DFT results

Within r2SCAN meta-GGA, a Ga atom (bonded to 6 O; to 4 O without the defect; 3.70 Å from the defect) at interstitial H (charge -1; as H on metal; nearest metals Ga at 1.6 Å, Zn at 2.2 Å, Zn at 2.6 Å, Ga at 3.1 Å and Ga at 3.2 Å) in amorphous In-Ga-Zn oxide (In:Ga:Zn = 1:2:1) (remark: not checked against measurements; a learned potential made the glass; usually not the lowest form at this charge; includes a lasting rearrangement of the glass; without the cell's charged background, about 0.2 eV higher per unit of positive charge; with the core hole its sign may differ) is found to have a Ga 1s binding energy shift without final-state effects, relative to the Ga average in the defect-free film of -0.25 eV and an initial-state gallium 1s core-electron binding energy minus that of the same atom without the defect of 0.36 eV.
an O-vacancy defect near the Al2O3–4H-SiC(0001) interface (2.9 Å into the amorphous Al2O3 from interface 1, the Si face, (0001), of 4H-SiC against Al2O3, total charge +1, reaction: H in the O vacancy → the vacancy + H on a nearby anion) was studied in HSE06 hybrid DFT (remark: one path at one site in one model; not checked against measurements), where its activation energy of the forward reaction equals 2.23 eV, its barrier height for the reverse reaction equals 1.19 eV and its reaction energy, ΔE equals 1.04 eV.
An O atom (bonded to 1 In, 1 Ga and 1 Zn; 3.53 Å from the defect) at interstitial H (charge -1; as a hydroxyl; nearest metals Ga at 2.4 Å, Zn at 2.4 Å, In at 2.5 Å, In at 2.8 Å and Ga at 3.3 Å) in amorphous InGaZnO4 (cooled at 3 K/ps) was studied in r2SCAN meta-GGA (remark: such values missed their lab check; a learned potential made the glass; it may ionize in a larger cell; metals trap two of the electrons, and in HSE06 such forms are almost never as stable as charge +1; includes a lasting rearrangement of the glass), where its nuclear quadrupole coupling constant C_Q of ¹⁷O equals 3.57 MHz and its EFG asymmetry parameter η equals 0.54.
Be on the Bi site in ferroelectric SrBi2Ta2O9 (Δμi = 0 for all elements, relative to the elemental phases) was studied in HSE06 hybrid DFT (remark: not checked against measurements), where its formation energy (EF = Eg/2) equals -1.38 eV, its defect charge state q (EF at midgap) equals -1 e, its formation energy E_f of the defect with charge +3 for a Fermi level at the top of the valence band equals -4.30 eV and its formation energy E_f of the defect with charge -1 for a Fermi level at the top of the valence band equals 0.50 eV.
Within PBE0-D3(BJ) on r²SCAN+rVV10 geometries, the reaction Si-N + HBr → Si-Br + H-N of one molecule with one Si-N bond in amorphous Si4O5N2 (at the bond with the lowest transition state found) (remark: barely checked against measurements; a learned potential made the glass; probably about 0.2 eV too low, to judge by coupled cluster on molecules; the attacked bond doesn't fully break) is found to have an activation energy relative to the molecule's lowest-energy state next to the bond of 0.19 eV.
Within r²SCAN+rVV10, an unsupported (101) thin film of I41/amd anatase TiO2 with a thickness of 6 metal-atom layers (bare 2×1 supercell of 39 Å² with 1 La substituting for Ti and 1 interstitial H, dopants in cation layer 2 from the surface) (remark: not checked against measurements; the k-mesh can miss a band edge) is found to have an ionization potential (IP) at the face nearest the dopants of 7.41 eV, an ionization energy I of the face farther from the dopants of 7.60 eV, an EEA at the dopant-side face of 4.81 eV, a far-side electron affinity of 5.00 eV and a calculated band-gap energy (counting any surface states) of 2.60 eV.
Within rev-vdW-DF2//r²SCAN+rVV10, HNMe2 adsorbed on Si(100)-(2×1), with one Br on each dimer atom (adsorbed as the whole molecule, 0.85 per square nanometre) (remark: not checked against measurements) is found to have an E_slab+ads − E_slab − E_ads,free of -0.27 eV.
Within rev-vdW-DF2, the reaction 2 Ni(acac)2(g) + 7/2 [AlCl3]2(g) + 13/2 H2(g) → Ni2Al3(s) + 4 Al(acac)Cl2(g) + 13 HCl(g) (acac: acetylacetonate) (remark: this method missed its lab check, putting depositions too far uphill) is found to have an electronic energy change of the reaction, ΔE of 4.41 eV, a Gibbs free energy change at 200 °C for gaseous reactants and products each at 1 bar of 0.74 eV, a Gibbs free energy change at 300 °C for gaseous reactants and products each at 1 bar of -0.01 eV and a Gibbs free energy change at 400 °C for gaseous reactants and products each at 1 bar of -0.75 eV.
Within r2SCAN meta-GGA, a Ga atom (bonded to 5 O at 1.86 to 2.05 Å) in amorphous In-Ga-Zn oxide (In:Ga:Zn = 3:2:1) (defect-free, quenched sample 7) (remark: such values missed their lab check; a learned potential made the glass; the sign means little, as η is near 1) is found to have a C_Q(⁷¹Ga) of -13.4 MHz and an EFG asymmetry parameter η of 0.90.
the reaction Ir(EtCp)(chd)* → Ir(chd)* + (EtCp)* on Ir(211) precovered with 1.6 (EtCp) per nm² (1.82 nm² cell, chd: 1,3-cyclohexadiene) was studied in rev-vdW-DF2 (remark: this method missed its lab check on clean surfaces' barriers; the barrier may be far too high, as the path may not begin at the reactant's lowest pose; it binds differently on the clean surface), where its coverage-induced shift of the transition-state energy from its clean-surface value, both relative to the gas phase equals 2.64 eV.
Within r²SCAN+rVV10 with PBEsol's Born charges and ε∞, rutile TiO2 with 1 B for Ti and 1 Ta for Ti in 16 formula units (lowest arrangement found, stress-free, space group P1, the ideal rutile cell's axes a ≤ b, single domain at 0 K and fixed strain) (remark: this method missed its lab check; the rutile cell can't hold a distortion that may lower it; the cell is polar, so this may be a frozen ferroelectric's response; undoped rutile TiO2 comes out much too soft) is found to have a lowest principal static dielectric constant of 121, a second-largest principal static dielectric constant of 143 and a static relative permittivity εr (maximum principal value) of 175.
Within PBEsol ΔSCF on r²SCAN+rVV10 geometries, a Cl atom (bonded to La of the surface; accepting 4 H bonds from O) of reacted SiCl4 (split into Cl3Si (on O) and Cl (on La)) on hydroxylated hexagonal La2O3(0001), with 10.0 OH per nm² (coverage 0.83 per nm²) (remark: not checked against measurements; one of several forms of this termination; the surface is metastable, as it has a lower form; other products may be lower; a little less sure, as it converged slowly) is found to have a Cl 2p3/2 XPS chemical shift referenced to the Cl atom bonded to Si in the free SiCl4 molecule of -5.50 eV.
Within r²SCAN+rVV10, a polar tetragonal (P4mm) PbZr0.5Ti0.5O3(001) slab between the (001) faces of two short-circuited iridium electrodes (16 cation planes thick, ending in (Zr,Ti)O2 below and PbO above, ordered alloy, fcc Ir strained to fit the film, abrupt single-domain model, polarized away from the top interface, at the interface that the polarization points toward) (remark: not checked against measurements) is found to have an areal density of contacts between oxygen in the film and iridium in the electrode of 9.4 per nm², a shortest distance from a film oxygen atom to an electrode iridium atom of 2.10 Å, an interatomic distance averaged over O(film)···Ir(electrode) contacts of 2.16 Å, an areal density of contacts between titanium in the film and iridium in the electrode of 12.6 per nm², a shortest distance from a film titanium atom to an electrode iridium atom of 2.71 Å and an interatomic distance averaged over Ti(film)···Ir(electrode) contacts of 2.78 Å.
P at an interstitial site in ordered AlSb0.125As0.875 in F-43m, no. 216 (ordered alloy) was studied in DD-RSH-CAM (remark: a lower state may be missing; the guest may have taken a host atom's site; a charge may not be stable; this method missed its lab check), where its ε(3+/+) − Ev equals 0.12 eV and its Ec − ε(3+/+) equals 1.66 eV.
Within r²SCAN+rVV10, the etch step (*NH)2(*O)Si(OH) + HF(g) + NH3(g) → (*NH)(*O)SiF(OH) + *NH2 + NH3(g) (HF breaking the Si-N back bond, with NH3 as the proton's relay) on a-Si2N2O (1.7 NH2 nm⁻², 3.4 OH nm⁻², 3.4 NH nm⁻²) (site: Si, initial bonds: O 1.62 Å, O 1.66 Å, N 1.70 Å, N 1.73 Å, bond broken: 1.73 Å, cell area: 1.18 nm²) (remark: not checked against measurements; a proton is already shared or passed in the adsorbed state; one patch of a glass that a learned potential made; one site of one small amorphous model; the surface is metastable, as it has a lower form) is found to have a simultaneous adsorption energy of both reactant molecules (below zero when bound) of -1.86 eV.
The interstitial-substitutional H-S pair (S on the Mo site) in Mo in Im-3m, no. 229 (supercell, N_sites = 108) was studied in RPBE on rescaled r²SCAN geometries (remark: not checked against measurements), where its binding energy Eb in the most energetically favorable arrangement identified (positive values indicate attraction) equals 0.458 eV.